Computed values

crystal  symmetry  case  theory  remark  result
ordered Ga0.25Al0.75N  #115  -3.6% biaxial strain in the (110) plane  CHGNet 0.3.0 (machine-learned potential)  -  minimum optical phonon frequency ω_min at the Γ point (imaginary modes negative) 152.0 cm-1
Os2HfMgC4  #99  -  DFT-PBE  doubtful  average first-shell bond length around the Hf site 2.089 Å